Simulation summary

crystal, case, method, remark, transition level above valence band of amorphous In2O3 (+4/+3) [eV]
"V_O with 2 N substituting for 2 adjacent O, near the amorphous HfO2/amorphous In2O3 interface", 5.4 Å into the amorphous HfO2 from interface 1, TASK, one site in one model; a nearby site is lower; a lower state of another sort isn't counted; the defect moves or rebonds away from this site; includes a wider rearrangement of the stack; an unsure charge correction; the same calculation in HSE06 missed its lab check, 1.36